Computed values

Crystal	Space group	System	Theory	Remark	Result
Rh(CH3C(O)CHC(CH2)O)(CO)2 adsorbed on Rh(111)	-	-	rev-vdW-DF2	this method missed its lab check	formation energy (against Rh(s), CH4(g), H2O(g) and H2(g)) 6.54 eV
carborundum (SiC)	No. 186	Ge substituting for C at the (0001) single Shockley-type stacking fault, (3,1) in Zhdanov notation,, 4H structure, Zhdanov indices listed towards the silicon face, 0 charge state, its cubic site in the unfaulted crystal taken as zero	HSE06 on r2SCAN geometries (VASP)	not checked against measurements	site energy (0.9 Å from the fault's middle towards the cation face, in cubic stacking) 0.009 eV; site energy (1.6 Å from the fault's middle towards the anion face, in cubic stacking) 0.015 eV; site energy (3.5 Å from the fault's middle towards the cation face, in hexagonal stacking) -0.001 eV
iridium (Ir)	No. 225	Hf solute substituting for Ir at the edge dislocation with Burgers vector 1/2⟨110⟩, dislocation with b = 1/2⟨110⟩ lying along ⟨112⟩ in the (111) slip plane, defect–image distance 9.4 Å along the line	PBEsol	-	distance from Hf to its nearest atom (in the bulk) 2.73 Å; Löwdin charge of Hf (in the bulk) -0.13 e
beta-trisilicon tetranitride	No. 176	arsenic-on-nitrogen substitution, nitrogen site having 3 silicon neighbours, mean distance 1.73 Å, excess of spin-up over spin-down worth 1 μB at charge +1 and 0 μB at charge 0, charge 0 relaxed to a metastable form	HISS	one charge is never the lowest (negative U); this method missed its lab check	transition level above valence band (+1/0) 2.84 eV; transition level below conduction band (+1/0) 3.78 eV
the reaction Cu(hfac)* + O* → Cu* + CF3C(O)2CHC(CF3)O* on Cu(111)	-	hfac: hexafluoroacetylacetonate	harmonic transition-state theory on r2SCAN+rVV10//rev-vdW-DF2	the same calculation in rev-vdW-DF2 missed its lab check on barriers; the saddle is only one stage's, and another may be higher; DFT didn't follow the whole path	log10 of the forward rate constant in s⁻¹ (200 °C, per site at unit coverages) 7.2; log10 of the forward rate constant in s⁻¹ (300 °C, per site at unit coverages) 7.9; log10 of the forward rate constant in s⁻¹ (400 °C, per site at unit coverages) 8.5; log10 of the backward rate constant in s⁻¹ (300 °C, per site at unit coverages) 11.7
monoclinic hafnium(IV) oxide	No. 14	complex formed by nitrogen at an interstitial site and nitrogen at an interstitial site, charge -1, spin 1/2, about Ci symmetry, nucleus: O with 3 Hf at 2.06 to 2.11 Å and 1 N at 2.34 Å, 2.34 Å from the atom with the most spin, mean of 2 alike	r2SCAN on HSE06 geometries	-	quadrupole coupling eQVzz/h of ¹⁷O 2.15 MHz; net spin on the atom (in its Voronoi cell) 0.027 electrons
H₃PO₄-mediated Si–N bond cleavage in the Si(NH₂)₂F-NHSiH₃ cluster model of SiN_x in water	-	associative pathway, 2 additional explicit waters, etchant concentration 1 mol/L	r2SCAN-D4/SMD//B3LYP-D4	this method missed its lab check	Gibbs energy of the third intermediate relative to the separated reactants (adduct, 25 °C) -68.1 kJ/mol; Gibbs energy of the fourth intermediate relative to the separated reactants (adduct, 25 °C) -72.7 kJ/mol; Gibbs energy of the fifth intermediate relative to the separated reactants (adduct, 25 °C) -94.7 kJ/mol; Gibbs energy of the sixth transition state relative to the separated reactants (Si-N breaks, 25 °C) -78.4 kJ/mol; Gibbs energy of the product complex relative to the separated reactants (25 °C) -98.6 kJ/mol
gas-phase dissociative electron attachment e⁻ + MgH(iPr) → Mg(iPr) + H⁻	-	-	CCSD(T)//ωB97X-D3(BJ)	not checked against measurements	thermochemical threshold energy at 0 K 2.19 eV
methylated amorphous SiO₂ with 2.8 Si-CH₃/nm² and 1.4 OH/nm² (model of SiOCH)	-	reaction O-H* + MoCp2H2 → O-MoH2(C5H5)* + CpH (MoCp2H2 = bis(cyclopentadienyl)dihydridomolybdenum), 10 Pa gas pressure, 1.45 nm² cell	transition-state theory on optB88-vdW//r2SCAN+rVV10	r2SCAN+rVV10 missed its lab check on sticking probabilities; one patch of a glass that a learned potential made; the slab may have a lower form	log10 of the net rate per site in s⁻¹, ignoring competing reactions (150 °C) -9.6; log10 of the net rate per site in s⁻¹, ignoring competing reactions (250 °C) -8.1; log10 of the net rate per site in s⁻¹, ignoring competing reactions (350 °C) -7.1; log10 of the net rate per site in s⁻¹, ignoring competing reactions (450 °C) -6.3
amorphous InGaZnO4 of low density (5.53 g/cm³)	-	O atom (bonded to 3 In and 1 Ga at 1.87 to 2.42 Å), defect-free, quenched sample 2	r2SCAN	such values missed their lab check; a learned potential made the glass	quadrupole coupling C_Q of ¹⁷O 2.83 MHz; field-gradient asymmetry η 0.59
gas-phase ion-pair formation e⁻ + Hdmap → CH2NMe2⁺ + CH3CHOH⁻ + e⁻	-	parent molecule: 1-dimethylamino-2-propanol	r2SCAN-D4//ωB97X-D3(BJ)	not checked against measurements	thermochemical threshold energy at 0 K 9.16 eV
I⁻ formation from gaseous ReI₄ by electron-induced ion-pair dissociation, leaving ReI₃⁺	-	-	ωB97M-V//ωB97X-D3(BJ)	not checked against measurements	thermochemical threshold energy at 0 K 6.86 eV
homolytic cleavage of the Cu–F bond in gaseous CuF	-	-	B2GP-PLYP-D3(BJ)//ωB97X-D3(BJ)	not checked against measurements	bond dissociation energy at 0 K 4.12 eV
aqueous Si(OH)₂F-OSi(OH)₃ + OH⁻ reaction (Si–O cleavage, SiO₂ cluster model)	-	associative pathway, 6 additional explicit waters, etchant concentration 1 mol/L	ωB97M-V/SMD//B3LYP-D4	this method missed its lab check	Gibbs energy of the reactant complex relative to the separated reactants (25 °C) -41.0 kJ/mol; Gibbs energy of the first transition state relative to the separated reactants (Si-O forms and H transfer, 25 °C) -16.1 kJ/mol; Gibbs energy of the intermediate relative to the separated reactants (adduct, 25 °C) -44.8 kJ/mol; Gibbs energy of the second transition state relative to the separated reactants (Si-O breaks, 25 °C) -1.2 kJ/mol; Gibbs energy of the product complex relative to the separated reactants (25 °C) -33.8 kJ/mol
elemental ruthenium (Ru)	No. 194	chlorine at an interstitial site, competing low-energy geometry, Cl–Ru coordination number 4, d(Cl–nearest ideal Ru site) = 1.50 Å	r2SCAN	-	vibrational energy ħω of Cl in the fixed host (lowest of three modes) 58 meV; vibrational energy ħω of Cl in the fixed host (middle of three modes) 58 meV; vibrational energy ħω of Cl in the fixed host (highest of three modes) 66 meV
palladium–lead neutral-atom pair in isolation	-	lowest-energy state found, ratio of the interatomic potential to the unscreened nuclear repulsion	scalar-relativistic r2SCAN	not checked against measurements	screening function (0.9 Å apart) 0.00827; screening function (1 Å apart) 0.00584; screening function (1.1 Å apart) 0.00416
pre-reaction complex of the gas-phase addition MoOCl₃ + CH₃OH → Mo(CH₃O)(OH)Cl₃	-	multiplicity: doublet	PW6B95-D3(BJ)//ωB97X-D3(BJ)	not checked against measurements	enthalpy at 298 K relative to the separated reactants -92.8 kJ/mol
H-terminated GaP(001)-(2×2)	-	reaction Mg(C5H5)2(g) + H* → MgC5H5* + C5H6(g) (exchange with a surface group; the molecule's C atom bonds to the surface group's H atom, and the rest of the molecule stays on the surface) at a surface P atom, each dimer carrying one hydrogen atom, supercell area 1.18 nm²	RPBE//r2SCAN+rVV10	not checked against measurements	adsorption energy before reaction (negative if bound) 0.75 eV; reaction energy (from the separated reactants to the separated products) 0.30 eV; reaction energy (from the separated reactants to the adsorbed products, before desorption) 0.71 eV; desorption energy of the gaseous product -0.40 eV
zinc-blende ZnSe	-	boron-on-zinc substitution, 1×10²⁰ cm⁻³ of defects in the +1 charge state, neglecting phonon-carrier scattering	r2SCAN + T-matrix and Boltzmann transport	this method missed its lab check on dopants that give free carriers	mean phonon-defect scattering rate from the mass change alone (0.5 THz) 0.012 ns⁻¹; mean phonon-defect scattering rate from the mass change alone (1 THz) 0.23 ns⁻¹; mean phonon-defect scattering rate from the mass change alone (1.5 THz) 1.6 ns⁻¹; mean phonon-defect scattering rate from the mass change alone (2 THz) 8.9 ns⁻¹; mean phonon-defect scattering rate from the mass change alone (3 THz) 47 ns⁻¹
wurtzite aluminium nitride	No. 186	carbon-on-aluminum substitution, charge +2, spin 1/2, about Cs symmetry, nucleus: N with 4 Al at 1.87 to 1.91 Å, 2.89 Å from the atom with the most spin, mean of 2 alike	DD-PBE0 on HSE06 geometries	-	isotropic ¹⁴N hyperfine coupling a 3.52 MHz; axial ¹⁴N hyperfine coupling b (A∥ = a + 2b) 2.27 MHz; quadrupole coupling eQVzz/h of ¹⁴N 0.07 MHz; net spin on the atom (in its Voronoi cell) 0.039 electrons
rock-salt yttrium monosulphide	No. 225	r2SCAN-relaxed structure	PBEsol	-	mean Fermi velocity 9.32 ×10⁵ m/s
gas-phase abstraction Ir(EtCp)(cod) + H → Ir(cyclo[C(CHCH3)CHCHCHCH])(cod) + H2	-	cod: 1,5-cyclooctadiene	transition-state theory with Eckart tunneling on PBE0-D3(BJ)//ωB97X-D3(BJ)	not checked against measurements	log10 of the rate constant in cm³ molecule⁻¹ s⁻¹ (100 °C, high-pressure limit) -11.3; log10 of the rate constant in cm³ molecule⁻¹ s⁻¹ (200 °C, high-pressure limit) -11.2; log10 of the rate constant in cm³ molecule⁻¹ s⁻¹ (300 °C, high-pressure limit) -11.1; log10 of the rate constant in cm³ molecule⁻¹ s⁻¹ (400 °C, high-pressure limit) -11.0
Sn-substituted rutile TiO₂ (1 Sn_Ti per 8-f.u. cell)	-	(110) film clamped to the lattice of IrO2, space group P1, the ideal rutile cell's axes a ≤ b, single domain at 0 K and fixed strain	PBEsol	the same calculation in r2SCAN+rVV10 missed its lab check; seems to include a switch that may be irreversible; the cell is polar, so this may be a frozen ferroelectric's response; undoped rutile TiO2 comes out much too soft	permittivity between fields of ±1 MV/cm (normal to the film) 241; polarization induced by 1 MV/cm (normal to the film, in the stiffer sense) 8.56 μC/cm²; energy density stored at 1 MV/cm (normal to the film, in the stiffer sense) 4.41 J/cm³
β-ZrF₄(100) slab	-	top Zr atom (originally bonded to 6 F) carrying 1 Cl (the surface has 1 F fewer), 1.54 nm^2 surface supercell	r2SCAN+rVV10	-	Bader charge of the Zr atom 2.79 e; outward displacement of the Zr atom 0.00 Å; length of the Zr atom's shortest bond to the surface 2.01 Å; number of the Zr atom's remaining bonds to the surface 5
aqueous conversion of [Ti(C4H5O4)(OH)3(H2O)] (distorted octahedral, singlet, ligand bound by 2 carboxyl O, protonated at carboxyl O) to [Ti(C4H5O4)(OH)3(H2O)2] (octahedral, singlet, ligand bound by 1 carboxyl O, protonated at carboxyl O)	-	balanced by liquid water; ligand, in any protonation state: succinate	ωB97M-V/SMD//B3LYP-D4 with no outer waters	not checked against measurements	standard Gibbs energy change at 25 °C 2.2 kJ/mol
Mo(110)-(2×1)-O (θ = 1/2, 3-fold hollow sites)	-	surface Mo atom (bonded to O and 10 Mo, and to O and C of the adsorbate; 1.2 Å below the adsorbate-free surface's top heavy atom; one of 2 alike) beside intact adsorbed CoCp(CO)2, 0.89 nm⁻² coverage	r2SCAN on r2SCAN+rVV10 geometries	-	Bader charge of Mo (ground state) 0.61 e; Bader charge of Mo (with the core hole, counting its charge) 0.15 e; range of the initial-state Mo 3d5/2 shifts over the like atoms (highest less lowest) 0.09 eV
gaseous PbBr3	-	name: lead tribromide	ωB97M-V//ωB97X-D3(BJ)	-	change in the cation's energy on relaxing from the neutral's geometry (the cation is rearranged) -1.22 eV; change in the anion's energy on relaxing from the neutral's geometry -0.56 eV
O_i defect in amorphous In-Zn oxide, cation ratio In:Zn = 1:1	-	-	r2SCAN	a learned potential made the glass; not checked against measurements, and a related check on crystals missed	standard deviation over sites of the transition level (0/-2) 0.14 eV; standard deviation over sites of the transition level above valence band (0/-2) 0.16 eV
an isolated pair of neutral Cl and Kr atoms	-	lowest electronic state found, relative to the separate atoms	scalar-relativistic PBE0	not checked against measurements	interaction energy (0.5 Å apart) 1200.4 eV; interaction energy (0.6 Å apart) 676.6 eV; interaction energy (0.7 Å apart) 418.5 eV; interaction energy (0.8 Å apart) 275.4 eV; interaction energy (0.9 Å apart) 185.4 eV; interaction energy (1 Å apart) 124.7 eV
rutile SnO2	P42/mnm	In on Sn's site, charge -1, no free-carrier scattering, 1e20 defects/cm³, averaged over directions	HSE06 (partly with r2SCAN force constants) + T-matrix and Boltzmann transport	the same calculation in r2SCAN missed its lab check on dopants that give free carriers	lattice thermal conductivity at 300 K (with only the defect's mass change) 47.7 W/(m K)
pristine Co(0001)	-	reaction Ru(EtCp)2 → C14H17Ru* + H* (by C-H scission; Ru(EtCp)2 = bis(ethylcyclopentadienyl)ruthenium) at a full inhibitor layer of ethanol (bound by EtOH → C2H5O* + ½ H2; 5.4 per nm²), less one molecule per cell,, 10 Pa gas pressure, 1.47 nm² cell	transition-state theory on optB88-vdW//r2SCAN+rVV10	not checked against measurements; an unconfirmed saddle; assumes that the H is carried off; the reference layer relaxed to a lower form; with estimated vibrations	log10 of the net rate per site in s⁻¹, ignoring competing reactions (150 °C) -8.9; log10 of the net rate per site in s⁻¹, ignoring competing reactions (250 °C) -7.4; log10 of the net rate per site in s⁻¹, ignoring competing reactions (350 °C) -6.4
short-circuited metal-ferroelectric-metal capacitor of P4mm PbTiO₃(001) with SrO-terminated SrRuO₃(001) as the metal	-	9 cation planes thick, ending in TiO2, cubic perovskite SrRuO3 strained to fit the film, abrupt single-domain model, polarity named as it started	r2SCAN+rVV10	not checked against measurements; the film is so thin that its interfaces distort its middle; the film lost most of its polarization as it relaxed	out-of-plane zero-field polarization of the structure in the film's middle 1.1 μC/cm²; out-of-plane strain in the film's middle (relative to the bulk at the same in-plane lattice) -5.1 %